Calculated properties

We ran hybrid DFT (HSE06) on monoclinic K<sub>3</sub>InNp<sub>2</sub>S<sub>6</sub> in C2/m and found that its calculated smallest direct band-gap energy E<sub>g</sub>,dir is 1.29 eV. When rhombohedral RbZn<sub>2</sub>NpCl<sub>8</sub> in R-3 is calculated with r2SCAN+rVV10, the calculated smallest direct band-gap energy E<sub>g</sub>,dir is 1.94 eV and the calculated E<sub>gap</sub> with SO coupling is 1.89 eV. When cubic Sr<sub>6</sub>CeO<sub>8</sub> in Fm-3m is calculated with hybrid DFT (HSE06), the calculated smallest direct band-gap energy E<sub>g</sub>,dir is 4.65 eV, the calculated E<sub>gap</sub> with SO coupling is 4.47 eV and the calculated min. direct gap (incl. SOC) is 4.52 eV. When rhombohedral NbSeBr in R3m is calculated with hybrid DFT (HSE06), the calculated smallest direct band-gap energy E<sub>g</sub>,dir is 1.32 eV. When PtRuO4 in I41md is calculated with hybrid DFT (HSE06), the calculated smallest direct band-gap energy E<sub>g</sub>,dir is 1.91 eV. When triclinic CsCd<sub>2</sub>VCl<sub>8</sub> in P-1 is calculated with hybrid DFT (HSE06), the calculated smallest direct band-gap energy E<sub>g</sub>,dir is 2.96 eV. We ran hybrid DFT (HSE06) on orthorhombic K<sub>2</sub>LiLuAs<sub>2</sub> in Ibam and found that its calculated smallest direct band-gap energy E<sub>g</sub>,dir is 2.01 eV and its calculated E<sub>gap</sub> with SO coupling is 1.98 eV. We ran hybrid DFT (HSE06) on triclinic nickel metavanadate and found that its calculated smallest direct band-gap energy E<sub>g</sub>,dir is 3.30 eV. When orthorhombic Y<sub>2</sub>Cu<sub>2</sub>O<sub>5</sub> in Pna2<sub>1</sub> is calculated with hybrid DFT (HSE06), the calculated smallest direct band-gap energy E<sub>g</sub>,dir is 3.64 eV. When orthorhombic ordered K<sub>0.5</sub>Li<sub>0.5</sub>PuS<sub>2</sub> in Cmcm is calculated with hybrid DFT (HSE06), the calculated smallest direct band-gap energy E<sub>g</sub>,dir is 1.57 eV. We ran hybrid DFT (HSE06) on rhombohedral Sr<sub>4</sub>N<sub>2</sub>IF in R-3m and found that its calculated smallest direct band-gap energy E<sub>g</sub>,dir is 2.69 eV, its calculated E<sub>gap</sub> with SO coupling is 2.54 eV and its calculated min. direct gap (incl. SOC) is 2.62 eV. When monoclinic Ba<sub>2</sub>Ti<sub>3</sub>Ir<sub>4</sub>O<sub>18</sub> in P2<sub>1</sub>/c is calculated with hybrid DFT (HSE06), the calculated smallest direct band-gap energy E<sub>g</sub>,dir is 1.50 eV. We ran hybrid DFT (HSE06) on TcTeS in F-43m and found that its calculated smallest direct band-gap energy E<sub>g</sub>,dir is 0.63 eV, its calculated E<sub>gap</sub> with SO coupling is 0.16 eV and its calculated min. direct gap (incl. SOC) is 0.50 eV. We ran hybrid DFT (HSE06) on monoclinic Ba<sub>2</sub>FeTeO<sub>6</sub> in C2/m and found that its calculated smallest direct band-gap energy E<sub>g</sub>,dir is 2.53 eV and its calculated E<sub>gap</sub> with SO coupling is 2.46 eV. We ran hybrid DFT (HSE06) on monoclinic TlPuTiCl<sub>6</sub> in C2/c and found that its calculated smallest direct band-gap energy E<sub>g</sub>,dir is 1.66 eV. When trigonal ordered Rb<sub>0.5</sub>K<sub>0.5</sub>SnBi in P3m1 is calculated with hybrid DFT (HSE06), the calculated smallest direct band-gap energy E<sub>g</sub>,dir is 0.26 eV, the calculated E<sub>gap</sub> with SO coupling is 0.13 eV and the calculated min. direct gap (incl. SOC) is 0.21 eV. We ran hybrid DFT (HSE06) on monoclinic Cs<sub>3</sub>SmTb<sub>2</sub>Te<sub>6</sub> in C2/m (remark: 4f levels left out) and found that its calculated smallest direct band-gap energy E<sub>g</sub>,dir is 2.49 eV, its calculated E<sub>gap</sub> with SO coupling is 1.57 eV and its calculated min. direct gap (incl. SOC) is 2.36 eV. When hexagonal Tm<sub>3</sub>CuSiS<sub>7</sub> in P6<sub>3</sub> is calculated with hybrid DFT (HSE06) (remark: 4f levels left out), the calculated smallest direct band-gap energy E<sub>g</sub>,dir is 3.20 eV. We ran hybrid DFT (HSE06) on CsRb₂K(TeO₃)₂ in P321 and found that its calculated smallest direct band-gap energy E<sub>g</sub>,dir is 4.86 eV, its calculated E<sub>gap</sub> with SO coupling is 4.65 eV and its calculated min. direct gap (incl. SOC) is 4.85 eV. When monoclinic Er<sub>5</sub>C<sub>2</sub>Br<sub>9</sub> in P2<sub>1</sub>/c is calculated with hybrid DFT (HSE06) (remark: 4f levels left out), the calculated smallest direct band-gap energy E<sub>g</sub>,dir is 1.46 eV. When rhombohedral TlCaSeCl in R3m is calculated with hybrid DFT (HSE06), the calculated smallest direct band-gap energy E<sub>g</sub>,dir is 3.44 eV, the calculated E<sub>gap</sub> with SO coupling is 2.94 eV and the calculated min. direct gap (incl. SOC) is 3.28 eV. When monoclinic LiV<sub>2</sub>O<sub>6</sub>H in C2/c is calculated with hybrid DFT (HSE06), the calculated smallest direct band-gap energy E<sub>g</sub>,dir is 4.53 eV and the calculated E<sub>gap</sub> with SO coupling is 4.48 eV. When tetragonal NaRa<sub>4</sub>CuO<sub>4</sub>(CO<sub>3</sub>)<sub>2</sub> in I-42m is calculated with DFT (r2SCAN), the calculated smallest direct band-gap energy E<sub>g</sub>,dir is 1.98 eV and the calculated E<sub>gap</sub> with SO coupling is 1.44 eV. When CsRb3Te2 in P-4m2 is calculated with hybrid DFT (HSE06), the calculated smallest direct band-gap energy E<sub>g</sub>,dir is 2.67 eV, the calculated E<sub>gap</sub> with SO coupling is 2.43 eV and the calculated min. direct gap (incl. SOC) is 2.47 eV. We ran hybrid DFT (HSE06) on IrTe8I5 in P-1 and found that its calculated smallest direct band-gap energy E<sub>g</sub>,dir is 1.39 eV, its calculated E<sub>gap</sub> with SO coupling is 1.14 eV and its calculated min. direct gap (incl. SOC) is 1.20 eV. We ran hybrid DFT (HSE06) on tetragonal Li<sub>2</sub>ZnAt<sub>4</sub> in I-42m and found that its calculated smallest direct band-gap energy E<sub>g</sub>,dir is 3.28 eV, its calculated E<sub>gap</sub> with SO coupling is 2.30 eV and its calculated min. direct gap (incl. SOC) is 2.30 eV. When monoclinic Tl<sub>2</sub>(SH)Cl in P2<sub>1</sub>/m is calculated with hybrid DFT (HSE06), the calculated smallest direct band-gap energy E<sub>g</sub>,dir is 2.43 eV, the calculated E<sub>gap</sub> with SO coupling is 2.24 eV and the calculated min. direct gap (incl. SOC) is 2.24 eV. We ran hybrid DFT (HSE06) on triclinic Nd<sub>2</sub>Co(SO<sub>4</sub>)<sub>2</sub>(TeO<sub>3</sub>)<sub>2</sub> in P-1 (remark: 4f levels left out) and found that its calculated smallest direct band-gap energy E<sub>g</sub>,dir is 4.74 eV and its calculated E<sub>gap</sub> with SO coupling is 4.64 eV. We ran DFT (r2SCAN) on rhombohedral potassium hexafluoroarsenate (KAsF<sub>6</sub>) in R-3m and found that its calculated smallest direct band-gap energy E<sub>g</sub>,dir is 6.36 eV. We ran DFT (r2SCAN) on rhombohedral SrCd<sub>2</sub>UO<sub>6</sub> in R3 and found that its calculated smallest direct band-gap energy E<sub>g</sub>,dir is 2.29 eV and its calculated E<sub>gap</sub> with SO coupling is 2.01 eV. We ran hybrid DFT (HSE06) on Tl₃La₂DyTe₆ in C2/m (remark: 4f levels left out) and found that its calculated smallest direct band-gap energy E<sub>g</sub>,dir is 1.85 eV. When orthorhombic RuIrO<sub>4</sub> in Cmmm is calculated with hybrid DFT (HSE06), the calculated smallest direct band-gap energy E<sub>g</sub>,dir is 0.34 eV.